Simulation summary

1. (0 0 1)-oriented VCr3 surface [Cmcm, no. 63], t_film = 6.0 Å: LDA (remark: doubtful: it includes the strain energy of another functional's geometry) specific surface energy 3.67 J/m2